DFT results

At the DFT-PBEsol level, SrCaTi2O6 [I-42m] ((001) biaxial strain, ε_∥ = -3.6%, ε_⊥ = 0) (remark: doubtful) shows an effective mass of electrons of 0.88 mₑ.